DFT results

isolated neutral Ar–I atom pair, lowest electronic state found, spin-unrestricted | scalar-relativistic PBE0 (remark: unlike r2SCAN's) | net number of unpaired spins (0.25 Å apart): 3
isolated neutral Co–Kr atom pair, lowest electronic state found, spin-unrestricted | scalar-relativistic CCSD(T) (remark: unlike r2SCAN's) | net number of unpaired spins (0.4 Å apart): 1
isolated neutral Rh–Sb atom pair, lowest electronic state found, spin-unrestricted | scalar-relativistic LDA (remark: unlike r2SCAN's) | net number of unpaired spins (0.45 Å apart): 0.00 | net number of unpaired spins (0.6 Å apart): 2
isolated neutral C–Ar atom pair, lowest electronic state found, spin-unrestricted | scalar-relativistic CCSD(T) (remark: unlike r2SCAN's) | net number of unpaired spins (0.1 Å apart): 2